Calculated properties

Crystal & System & Method & Nuclear quadrupole coupling constant of ¹⁷O [MHz] & Voronoi atomic spin population ρ [electrons] \\
\hline
α-quartz SiO$_{2}$ & complex of a S substitutional on O and a S substitutional on O, charge +1, spin 1/2, about C2 symmetry, nucleus: O with 2 Si at 1.60 to 1.62 Å, 2.89 Å from the atom with the most spin, mean of 2 alike & r²SCAN on HSE06 geometries & -4.89 & 0.025 \\